Simulation summary

ωB97X-D3(BJ) run on gaseous RuF3(NH2)⁺, doublet, cation of: amidotrifluororuthenium finished: shortest distance from the central ruthenium atom to a ligand fluorine atom = 1.773 Å, max. central atom-ligand distance d(Ru-F) = 1.805 Å, Ru-N internuclear distance = 1.762 Å, smallest angle between two Ru–F bonds at the same Ru atom = 101 degrees, ∠(F–Ru–F)_max = 135 degrees, min ∠F-Ru-N = 89 degrees